DFT results

| Formula | System | Functional | Remark | Work function of the uncoated surface [eV] |
|---|---|---|---|---|
| bare (100)-oriented TiC surface | ordered monolayer of the thiol C4H10S (R-SH → RS* + ½ H2, R = butyl), 5.36 × 10¹⁴ molecules/cm², 1 per cell | optB88-vdW on rev-vdW-DF2 geometries | not checked against measurements; noisy by about 0.05 eV | 4.69 |
| bare (100)-oriented TiN surface | ordered monolayer of the thiol C6H5F9S (R-SH → RS* + ½ H2, R = 1H,1H,2H,2H-perfluorohexyl), 3.74 × 10¹⁴ molecules/cm², 2 per cell | optB88-vdW on rev-vdW-DF2 geometries | not checked against measurements; noisy by about 0.05 eV | 3.18 |
| bare (111)-oriented silver surface | ordered monolayer of the phosphonic acid C11H25O4P (R-PO(OH)2 → RPO3H* + ½ H2, R = 11-hydroxyundecyl), 3.97 × 10¹⁴ molecules/cm², 2 per cell | optB88-vdW on rev-vdW-DF2 geometries | not checked against measurements; noisy by about 0.05 eV | 4.81 |
| bare Ni(111) | ordered monolayer of the phosphonic acid C11H25O4P (R-PO(OH)2 → RPO3H* + ½ H2, R = 11-hydroxyundecyl), 4.81 molecules per nm², 1 per cell | optB88-vdW on rev-vdW-DF2 geometries | not checked against measurements; noisy by about 0.05 eV | 5.39 |
| bare Pt(111) | ordered monolayer of the carboxylic acid C19H38O2 (R-COOH → RCOO* + ½ H2, R = octadecyl), 4.28 molecules per nm², 2 per cell | optB88-vdW on rev-vdW-DF2 geometries | not checked against measurements; noisy by about 0.05 eV | 5.98 |
| bare (110)-oriented copper surface | ordered monolayer of the carboxylic acid C7H6O2 (R-COOH → RCOO* + ½ H2, R = phenyl), 4.46 × 10¹⁴ molecules/cm², 2 per cell | optB88-vdW on rev-vdW-DF2 geometries | not checked against measurements; noisy by about 0.05 eV | 4.76 |
| bare (0001)-oriented titanium surface | ordered monolayer of the phosphonic acid C8H19O3P (R-PO(OH)2 → RPO3H* + ½ H2, R = octyl), 3.37 × 10¹⁴ molecules/cm², 1 per cell | optB88-vdW on rev-vdW-DF2 geometries | not checked against measurements; r2SCAN+rVV10's magnetism here may be an artefact; noisy by about 0.05 eV | 4.58 |
| bare (111)-oriented iridium surface | ordered monolayer of the phosphonic acid C11H25O3P (R-PO(OH)2 → RPO3H* + ½ H2, R = undecyl), 4.49 × 10¹⁴ molecules/cm², 2 per cell | optB88-vdW on rev-vdW-DF2 geometries | not checked against measurements; noisy by about 0.05 eV | 5.77 |
| bare (111)-oriented aluminum surface | ordered monolayer of the carboxylic acid C12H24O2 (R-COOH → RCOO* + ½ H2, R = undecyl), 3.63 × 10¹⁴ molecules/cm², 1 per cell | rev-vdW-DF2 | not checked against measurements | 4.27 |
| bare (110)-oriented NiAl surface | ordered monolayer of the phosphonic acid C6H2F5O3P (R-PO(OH)2 → RPO3H* + ½ H2, R = pentafluorophenyl), 3.46 × 10¹⁴ molecules/cm², 2 per cell | optB88-vdW on rev-vdW-DF2 geometries | not checked against measurements; noisy by about 0.05 eV | 4.89 |
| bare (111)-oriented gold surface | ordered monolayer of the phosphonic acid C12H24F3O3P (R-PO(OH)2 → RPO3H* + ½ H2, R = 12,12,12-trifluorododecyl), 3.43 × 10¹⁴ molecules/cm², 1 per cell | optB88-vdW on rev-vdW-DF2 geometries | not checked against measurements; noisy by about 0.05 eV; without the herringbone reconstruction | 5.48 |
| bare θ-TaN(0001), ending in Ta | ordered monolayer of the thiol C6H6S (R-SH → RS* + ½ H2, R = phenyl), 4.48 molecules per nm², 2 per cell | BEEF-vdW on rev-vdW-DF2 geometries | not checked against measurements | 5.25 |
| bare Re(0001) | ordered monolayer of the amine C6H7N (R-NH2 → RNH2*, R = phenyl), 5.08 molecules per nm², 2 per cell | rev-vdW-DF2 | not checked against measurements | 5.28 |
| bare (110)-oriented molybdenum surface | ordered monolayer of the carboxylic acid C7H5F9O2 (R-COOH → RCOO* + ½ H2, R = 1H,1H,2H,2H-perfluorohexyl), 2.38 × 10¹⁴ molecules/cm², 1 per cell | optB88-vdW on rev-vdW-DF2 geometries | not checked against measurements; noisy by about 0.05 eV | 4.85 |
| bare Mo2N(001) in its β phase | ordered monolayer of the thiol C12H26S (R-SH → RS* + ½ H2, R = dodecyl), 3.69 × 10¹⁴ molecules/cm², 2 per cell | BEEF-vdW on rev-vdW-DF2 geometries | not checked against measurements; r2SCAN+rVV10's magnetism here may be an artefact | 4.06 |
| bare (110)-oriented RuAl surface | ordered monolayer of the amine C4H11N (R-NH2 → RNH2*, R = butyl), 3.19 × 10¹⁴ molecules/cm², 2 per cell | optB88-vdW on rev-vdW-DF2 geometries | not checked against measurements; r2SCAN+rVV10's magnetism here may be an artefact; noisy by about 0.05 eV | 4.92 |
| bare Ru(0001) | ordered monolayer of the carboxylic acid C7HF5O2 (R-COOH → RCOO* + ½ H2, R = pentafluorophenyl), 2.65 molecules per nm², 1 per cell | optB88-vdW on rev-vdW-DF2 geometries | not checked against measurements; noisy by about 0.05 eV | 5.32 |